hcp Nb / PET-MAD-S 1.6 (machine-learned potential) (remark: without LO-TO splitting) / ω_max(Γ): 233 cm-1
forsterite (Mg2SiO4) (Pnma) / DFT-r2SCAN / CBM effective mass: 0.42 m_0